Simulation summary

- ordered Hf₀.₂₅Ti₀.₇₅S₂ (R3̄m, rhombohedral): GGA-PBEsol (remark: doubtful: the cell and its end members may not have kept one structure) energy of mixing from TiS2 and HfS2 in the Fd-3m structure 9.055 meV/atom